Computed values

| formula | symmetry | system | theory | remark | result |
|---|---|---|---|---|---|
| Ag (elemental silver) | Fm3̄m, No. 225 | freestanding nanowire (growth direction [110], diameter 2.04 nm), periodic cell of 55 atoms, current parallel to the wire, at 300 K | r2SCAN | not checked against measurements; the k-mesh may miscount a channel | G_ball 37.6 G₀; area-normalized ballistic conductance 0.889 ×10¹⁵ S/m²; specific ballistic conductance (G/A) divided by its bulk value 0.980; conductivity ratio σ/σ_bulk assuming equal, constant relaxation times 0.885 |
| MoP (molybdenum phosphide) | P6̄m2, No. 187 | freestanding nanowire (growth direction [0001], diameter 0.59 nm), periodic Mo₃P₃ cell of 6 atoms, current parallel to the wire, at 300 K | PBEsol + non-self-consistent spin-orbit coupling on rescaled r²SCAN geometries | not checked against measurements; very sensitive to the Fermi level | ballistic conductance for a Fermi level shift of -0.2 eV 1.00 G₀; ballistic conductance for a Fermi level shift of -0.1 eV 1.00 G₀; ballistic conductance for a Fermi level shift of +0.1 eV 1.96 G₀; ballistic conductance for a Fermi level shift of +0.2 eV 2.22 G₀ |
| TiSi₂ (titanium disilicide) | Fddd, No. 70 | freestanding nanowire (growth direction [100], diameter 0.95 nm), bulk lattice parameters ordered a < b < c, periodic unit Ti₈Si₁₆ with 24 atoms, at 300 K, I ∥ wire axis | PBEsol on rescaled r²SCAN geometries | not checked against measurements; partly reconstructed from the ideal cut; functionals differ widely on its moments; its moments gain little, and may vanish with more k-points | ballistic conductance for a Fermi level shift of -0.2 eV 2.12 G₀; ballistic conductance for a Fermi level shift of -0.1 eV 2.07 G₀; ballistic conductance for a Fermi level shift of +0.1 eV 2.64 G₀; ballistic conductance for a Fermi level shift of +0.2 eV 3.30 G₀ |
| TiN (titanium mononitride) | Fm3̄m, No. 225 | freestanding nanowire (growth direction [100], diameter 0.59 nm), periodic Ti₆N₆ cell of 12 atoms, current parallel to the wire, at 300 K | RPBE on rescaled r²SCAN geometries | not checked against measurements | G_ball 4.96 G₀; area-normalized ballistic conductance 1.40 ×10¹⁵ S/m²; specific ballistic conductance (G/A) divided by its bulk value 1.28; conductivity ratio σ/σ_bulk assuming equal, constant relaxation times 0.969 |
| RhAl (rhodium aluminide) | Pm3̄m, No. 221 | freestanding nanowire (growth direction [110], diameter 0.8 nm), periodic Al₈Rh₈ cell of 16 atoms, current parallel to the wire, at 300 K | PBEsol on rescaled r²SCAN geometries | not checked against measurements; very sensitive to the Fermi level | G_ball 3.39 G₀; area-normalized ballistic conductance 0.526 ×10¹⁵ S/m²; specific ballistic conductance (G/A) divided by its bulk value 1.24; conductivity ratio σ/σ_bulk assuming equal, constant relaxation times 0.936 |
| intermetallic IrAl | Pm3̄m, No. 221 | freestanding nanowire (growth direction [110], diameter 1.53 nm), periodic Al₂₉Ir₂₉ cell of 58 atoms, current parallel to the wire, at 300 K | PBEsol on rescaled r²SCAN geometries | not checked against measurements; functionals differ widely on its moments; its moments gain little, and may vanish with more k-points; the k-mesh may miscount a channel | ballistic conductance for a Fermi level shift of -0.2 eV 8.88 G₀; ballistic conductance for a Fermi level shift of -0.1 eV 12.0 G₀; ballistic conductance for a Fermi level shift of +0.1 eV 8.96 G₀; ballistic conductance for a Fermi level shift of +0.2 eV 6.28 G₀ |
| NiAl (nickel monoaluminide) | Pm3̄m, No. 221 | freestanding nanowire (growth direction [110], diameter 0.47 nm), periodic Al₃Ni₃ cell of 6 atoms, current parallel to the wire, at 300 K | r2SCAN | not checked against measurements; magnetic here, unlike the bulk, perhaps spuriously; functionals differ widely on its moments; its moments gain little, and may vanish with more k-points | ballistic conductance for a Fermi level shift of -0.2 eV 3.07 G₀; ballistic conductance for a Fermi level shift of -0.1 eV 3.34 G₀; ballistic conductance for a Fermi level shift of +0.1 eV 3.22 G₀; ballistic conductance for a Fermi level shift of +0.2 eV 3.77 G₀ |
| CoSi (cobalt monosilicide) | P2₁3, No. 198 | freestanding nanowire (growth direction [100], diameter 0.43 nm), periodic Co₃Si₃ cell of 6 atoms, current parallel to the wire, at 300 K | r2SCAN | not checked against measurements; partly reconstructed from the ideal cut; magnetic here, unlike the bulk, perhaps spuriously; functionals differ widely on its moments | G_ball 1.72 G₀; area-normalized ballistic conductance 0.923 ×10¹⁵ S/m²; specific ballistic conductance (G/A) divided by its bulk value 14.1; conductivity ratio σ/σ_bulk assuming equal, constant relaxation times 38.8; G↑/(G↑ + G↓) in the ballistic limit (↑ = majority spin) 71 % |
| Au | Fm-3m | free-standing 0.77 nm diameter [111] nanowire, 19 atoms per repeat, 300 K, current along the wire | RPBE on rescaled r²SCAN geometries | not checked against measurements; partly reconstructed from the ideal cut | G_ball 3.91 G₀; area-normalized ballistic conductance 0.626 ×10¹⁵ S/m²; specific ballistic conductance (G/A) divided by its bulk value 0.766; conductivity ratio σ/σ_bulk assuming equal, constant relaxation times 0.503 |
| CuAl₂ (copper dialuminide) | I4/mcm, No. 140 | freestanding nanowire (growth direction [110], diameter 0.95 nm), periodic Al₂₈Cu₁₄ cell of 42 atoms, current parallel to the wire, at 300 K | PBEsol on rescaled r²SCAN geometries | not checked against measurements | ballistic conductance for a Fermi level shift of -0.2 eV 4.21 G₀; ballistic conductance for a Fermi level shift of -0.1 eV 4.68 G₀; ballistic conductance for a Fermi level shift of +0.1 eV 4.09 G₀; ballistic conductance for a Fermi level shift of +0.2 eV 3.67 G₀ |
| IrSi (iridium monosilicide) | Pnma, No. 62 | freestanding nanowire (growth direction [010], diameter 0.47 nm), periodic Ir₂Si₂ cell of 4 atoms, current parallel to the wire, at 300 K | PBEsol on rescaled r²SCAN geometries | not checked against measurements | G_ball 1.47 G₀; area-normalized ballistic conductance 0.658 ×10¹⁵ S/m²; specific ballistic conductance (G/A) divided by its bulk value 0.950; conductivity ratio σ/σ_bulk assuming equal, constant relaxation times 1.46 |
| W (tungsten) | Im3̄m, No. 229 | freestanding nanowire (growth direction [110], diameter 1.04 nm), periodic cell of 24 atoms, current parallel to the wire, at 300 K | PBEsol + non-self-consistent spin-orbit coupling on rescaled r²SCAN geometries | not checked against measurements; run without spin, though it may be magnetic | ballistic conductance for a Fermi level shift of -0.2 eV 4.91 G₀; ballistic conductance for a Fermi level shift of -0.1 eV 5.49 G₀; ballistic conductance for a Fermi level shift of +0.1 eV 5.76 G₀; ballistic conductance for a Fermi level shift of +0.2 eV 5.04 G₀ |
| RuAl (ruthenium aluminide) | Pm3̄m, No. 221 | freestanding nanowire (growth direction [110], diameter 0.57 nm), periodic Al₄Ru₄ cell of 8 atoms, current parallel to the wire, at 300 K | PBEsol on rescaled r²SCAN geometries | not checked against measurements; functionals differ widely on its moments; its moments gain little, and may vanish with more k-points; very sensitive to the Fermi level; another spin state competes | G_ball 2.11 G₀; area-normalized ballistic conductance 0.654 ×10¹⁵ S/m²; specific ballistic conductance (G/A) divided by its bulk value 0.477; conductivity ratio σ/σ_bulk assuming equal, constant relaxation times 0.163; G↑/(G↑ + G↓) in the ballistic limit (↑ = majority spin) 47 % |
| Os | P63/mmc | free-standing 1.16 nm diameter [10-10] nanowire, 36 atoms per repeat, 300 K, current along the wire | PBEsol on rescaled r²SCAN geometries | not checked against measurements; functionals differ widely on its moments | ballistic conductance for a Fermi level shift of -0.2 eV 6.99 G₀; ballistic conductance for a Fermi level shift of -0.1 eV 7.73 G₀; ballistic conductance for a Fermi level shift of +0.1 eV 10.1 G₀; ballistic conductance for a Fermi level shift of +0.2 eV 8.73 G₀ |
| Al3Ti | I4/mmm | free-standing 0.46 nm diameter [100] nanowire, D022 structure, 4 atoms per repeat, as Al3Ti, 300 K, current along the wire | r2SCAN | not checked against measurements; magnetic here, unlike the bulk, perhaps spuriously; functionals differ widely on its moments; another spin state competes | ballistic conductance for a Fermi level shift of -0.2 eV 1.15 G₀; ballistic conductance for a Fermi level shift of -0.1 eV 0.223 G₀; ballistic conductance for a Fermi level shift of +0.1 eV 0.292 G₀; ballistic conductance for a Fermi level shift of +0.2 eV 0.952 G₀ |
| Cu (copper) | Fm3̄m, No. 225 | freestanding nanowire (growth direction [110], diameter 1.57 nm), periodic cell of 43 atoms, current parallel to the wire, at 300 K | RPBE on rescaled r²SCAN geometries | not checked against measurements | ballistic conductance for a Fermi level shift of -0.2 eV 27.1 G₀; ballistic conductance for a Fermi level shift of -0.1 eV 27.7 G₀; ballistic conductance for a Fermi level shift of +0.1 eV 28.9 G₀; ballistic conductance for a Fermi level shift of +0.2 eV 29.4 G₀ |
| WSi₂ (tungsten disilicide) | I4/mmm, No. 139 | freestanding nanowire (growth direction [001], diameter 0.77 nm), periodic W₉Si₁₈ cell of 27 atoms, current parallel to the wire, at 300 K | RPBE on rescaled r²SCAN geometries | not checked against measurements; the k-mesh may miscount a channel; run without spin, though it may be magnetic | G_ball 8.26 G₀; area-normalized ballistic conductance 1.35 ×10¹⁵ S/m²; specific ballistic conductance (G/A) divided by its bulk value 9.49; conductivity ratio σ/σ_bulk assuming equal, constant relaxation times 6.10 |
| RhSi (rhodium silicide) | Pnma, No. 62 | freestanding nanowire (growth direction [010], diameter 0.75 nm), periodic Rh₅Si₅ cell of 10 atoms, current parallel to the wire, at 300 K | PBEsol + non-self-consistent spin-orbit coupling on rescaled r²SCAN geometries | not checked against measurements; functionals differ widely on its moments; its moments gain little, and may vanish with more k-points | ballistic conductance for a Fermi level shift of -0.2 eV 3.03 G₀; ballistic conductance for a Fermi level shift of -0.1 eV 3.20 G₀; ballistic conductance for a Fermi level shift of +0.1 eV 4.05 G₀; ballistic conductance for a Fermi level shift of +0.2 eV 3.70 G₀ |
| PtSi (platinum silicide) | Pnma, No. 62 | freestanding nanowire (growth direction [010], diameter 1.03 nm), periodic Pt₁₀Si₁₀ cell of 20 atoms, current parallel to the wire, at 300 K | RPBE on rescaled r²SCAN geometries | not checked against measurements | ballistic conductance for a Fermi level shift of -0.2 eV 5.95 G₀; ballistic conductance for a Fermi level shift of -0.1 eV 4.95 G₀; ballistic conductance for a Fermi level shift of +0.1 eV 5.88 G₀; ballistic conductance for a Fermi level shift of +0.2 eV 6.31 G₀ |
| NbAs | I41md | free-standing 0.62 nm diameter [100] nanowire, 6 atoms per repeat, as Nb3As3, 300 K, current along the wire | PBEsol on rescaled r²SCAN geometries | not checked against measurements | ballistic conductance for a Fermi level shift of -0.2 eV 4.99 G₀; ballistic conductance for a Fermi level shift of -0.1 eV 5.00 G₀; ballistic conductance for a Fermi level shift of +0.1 eV 4.96 G₀; ballistic conductance for a Fermi level shift of +0.2 eV 4.66 G₀ |
| Pt (platinum) | Fm3̄m, No. 225 | freestanding nanowire (growth direction [111], diameter 0.93 nm), periodic cell of 31 atoms, current parallel to the wire, at 300 K | PBEsol + non-self-consistent spin-orbit coupling | not checked against measurements | G_ball 6.09 G₀; area-normalized ballistic conductance 0.687 ×10¹⁵ S/m²; specific ballistic conductance (G/A) divided by its bulk value 0.398; conductivity ratio σ/σ_bulk assuming equal, constant relaxation times 0.149 |
| NbSi₂ (niobium disilicide) | P6₂22, No. 180 | freestanding nanowire (growth direction [101̄0], diameter 0.45 nm), periodic Nb₃Si₆ cell of 9 atoms, current parallel to the wire, at 300 K | PBEsol + non-self-consistent spin-orbit coupling on rescaled r²SCAN geometries | not checked against measurements; partly reconstructed from the ideal cut; very sensitive to the Fermi level | ballistic conductance for a Fermi level shift of -0.2 eV 1.86 G₀; ballistic conductance for a Fermi level shift of -0.1 eV 2.31 G₀; ballistic conductance for a Fermi level shift of +0.1 eV 1.21 G₀; ballistic conductance for a Fermi level shift of +0.2 eV 1.65 G₀ |
| NbP (niobium phosphide) | I4₁md, No. 109 | freestanding nanowire (growth direction [110], diameter 0.93 nm), periodic Nb₁₀P₁₀ cell of 20 atoms, current parallel to the wire, at 300 K | PBEsol + non-self-consistent spin-orbit coupling on rescaled r²SCAN geometries | not checked against measurements; partly reconstructed from the ideal cut; functionals differ widely on its moments; the k-mesh may miscount a channel | ballistic conductance for a Fermi level shift of -0.2 eV 3.77 G₀; ballistic conductance for a Fermi level shift of -0.1 eV 3.47 G₀; ballistic conductance for a Fermi level shift of +0.1 eV 4.32 G₀; ballistic conductance for a Fermi level shift of +0.2 eV 3.21 G₀ |
| Ru | P63/mmc | free-standing 0.62 nm diameter [2-1-10] nanowire, 6 atoms per repeat, 300 K, current along the wire | r2SCAN | not checked against measurements; magnetic here, unlike the bulk, perhaps spuriously; functionals differ widely on its moments | ballistic conductance for a Fermi level shift of -0.2 eV 5.45 G₀; ballistic conductance for a Fermi level shift of -0.1 eV 4.72 G₀; ballistic conductance for a Fermi level shift of +0.1 eV 4.76 G₀; ballistic conductance for a Fermi level shift of +0.2 eV 4.83 G₀ |
| Al (aluminum) | Fm3̄m, No. 225 | freestanding nanowire (growth direction [100], diameter 2.11 nm), periodic cell of 88 atoms, current parallel to the wire, at 300 K | RPBE on rescaled r²SCAN geometries | not checked against measurements; the k-mesh may miscount a channel | ballistic conductance for a Fermi level shift of -0.2 eV 49.6 G₀; ballistic conductance for a Fermi level shift of -0.1 eV 52.8 G₀; ballistic conductance for a Fermi level shift of +0.1 eV 46.5 G₀; ballistic conductance for a Fermi level shift of +0.2 eV 45.7 G₀ |
| intermetallic PtAl | P2₁3, No. 198 | freestanding nanowire (growth direction [110], diameter 0.8 nm), periodic Al₁₂Pt₁₂ cell of 24 atoms, current parallel to the wire, at 300 K | r2SCAN | not checked against measurements | ballistic conductance for a Fermi level shift of -0.2 eV 3.23 G₀; ballistic conductance for a Fermi level shift of -0.1 eV 2.29 G₀; ballistic conductance for a Fermi level shift of +0.1 eV 2.32 G₀; ballistic conductance for a Fermi level shift of +0.2 eV 2.27 G₀ |
| NiSi (nickel monosilicide) | Pnma, No. 62 | freestanding nanowire (growth direction [001], diameter 0.47 nm), periodic Ni₄Si₄ cell of 8 atoms, current parallel to the wire, at 300 K | RPBE on rescaled r²SCAN geometries | not checked against measurements | G_ball 2.02 G₀; area-normalized ballistic conductance 0.888 ×10¹⁵ S/m²; specific ballistic conductance (G/A) divided by its bulk value 1.81; conductivity ratio σ/σ_bulk assuming equal, constant relaxation times 1.25; G↑/(G↑ + G↓) in the ballistic limit (↑ = majority spin) 50 % |
| TaP (tantalum phosphide) | I4₁md, No. 109 | freestanding nanowire (growth direction [110], diameter 0.92 nm), periodic Ta₁₀P₁₀ cell of 20 atoms, current parallel to the wire, at 300 K | PBEsol + non-self-consistent spin-orbit coupling on rescaled r²SCAN geometries | not checked against measurements | ballistic conductance for a Fermi level shift of -0.2 eV 4.21 G₀; ballistic conductance for a Fermi level shift of -0.1 eV 4.03 G₀; ballistic conductance for a Fermi level shift of +0.1 eV 3.72 G₀; ballistic conductance for a Fermi level shift of +0.2 eV 3.40 G₀ |
| TaN (tantalum mononitride) | P6̄m2, No. 187 | freestanding nanowire (growth direction [0001], diameter 1.07 nm), periodic Ta₁₂N₁₂ cell of 24 atoms, current parallel to the wire, at 300 K | RPBE on rescaled r²SCAN geometries | not checked against measurements; functionals differ widely on its moments; another spin state competes | G_ball 8.24 G₀; area-normalized ballistic conductance 0.700 ×10¹⁵ S/m²; specific ballistic conductance (G/A) divided by its bulk value 25.0; conductivity ratio σ/σ_bulk assuming equal, constant relaxation times 29.4; relative contribution of the higher-conductance spin channel to the ballistic conductance 50 % |
| WC (tungsten carbide) | P6̄m2, No. 187 | freestanding nanowire (growth direction [0001], diameter 1.33 nm), periodic W₁₉C₁₉ cell of 38 atoms, current parallel to the wire, at 300 K | PBEsol on rescaled r²SCAN geometries | not checked against measurements; partly reconstructed from the ideal cut; functionals differ widely on its moments; the k-mesh may miscount a channel | ballistic conductance for a Fermi level shift of -0.2 eV 11.3 G₀; ballistic conductance for a Fermi level shift of -0.1 eV 10.5 G₀; ballistic conductance for a Fermi level shift of +0.1 eV 11.5 G₀; ballistic conductance for a Fermi level shift of +0.2 eV 10.5 G₀ |
| Mo (molybdenum) | Im3̄m, No. 229 | freestanding nanowire (growth direction [100], diameter 1.01 nm), periodic cell of 16 atoms, current parallel to the wire, at 300 K | PBEsol + non-self-consistent spin-orbit coupling on rescaled r²SCAN geometries | not checked against measurements | ballistic conductance for a Fermi level shift of -0.2 eV 9.81 G₀; ballistic conductance for a Fermi level shift of -0.1 eV 11.8 G₀; ballistic conductance for a Fermi level shift of +0.1 eV 11.8 G₀; ballistic conductance for a Fermi level shift of +0.2 eV 15.9 G₀ |
| Ir (iridium) | Fm3̄m, No. 225 | freestanding nanowire (growth direction [111], diameter 1.22 nm), periodic cell of 55 atoms, current parallel to the wire, at 300 K | RPBE on rescaled r²SCAN geometries | not checked against measurements | ballistic conductance for a Fermi level shift of -0.2 eV 10.9 G₀; ballistic conductance for a Fermi level shift of -0.1 eV 10.6 G₀; ballistic conductance for a Fermi level shift of +0.1 eV 7.85 G₀; ballistic conductance for a Fermi level shift of +0.2 eV 9.33 G₀ |